Computed values

With DFT (PBEsol), we obtain for MgHgIn2F10 (space group P-1) (remark: doubtful) a hole mass (harmonic mean over directions) of 5.305 m_e.
With DFT (r2SCAN), we obtain for PbZnSe2 (space group Pmn21) a hole mass (harmonic mean over directions) of 0.708 m_e.
Calculations on CaSn2Te3 (space group P-3m1) with DFT-LDA yield a hole mass (harmonic mean over directions) of 0.100 m_e.
With HISS+SOC, we obtain for Tl2ThSnS4 (space group P2/m) (remark: doubtful) a hole mass (harmonic mean over directions) of 0.294 m_e.
With vdW-DF3-opt2, we obtain for Al4TeSeS2 (space group R3m) a hole mass (harmonic mean over directions) of 0.306 m_e.
With DFT (PBEsol), we obtain for KNaSn2Br6 (space group R3) a hole mass (harmonic mean over directions) of 0.318 m_e, a shear modulus (Hill average) of 4.02 GPa, a Young's modulus (Hill average) of 11.24 GPa, an elastic constant C11 of 22.49 GPa, an elastic constant C12 of 16.91 GPa and an elastic constant C13 of 16.40 GPa.
Calculations on MgLa2ZrO6 (space group R-3) with SCAN yield a hole mass (harmonic mean over directions) of 1.148 m_e.
Calculations on TiZrPtSe6 (space group P312) with r²SCAN+rVV10 yield a hole mass (harmonic mean over directions) of 0.359 m_e.